DFT results

DFT-PBEsol run on OH-terminated α-cristobalite SiO2(101) with 4.9 single Si-OH groups per nm², band of the C-C stretch of CH3 bonded to C (mixed with the rock of CH3 bonded to C; the higher in wavenumber of 2 such; one mode per cell) at the reacting site after the step O-HfCl3* + iPrOH → O-HfCl2(OiPr)* + HCl (earlier: HfCl4 binds at O-H and loses Cl as HCl), 1.6 nm² surface cell (remark: not checked against measurements; another conformer than in r2SCAN+rVV10; the product may have lower forms) finished: per-cell infrared absorption intensity for light polarized normal to the surface = 3.8 km/mol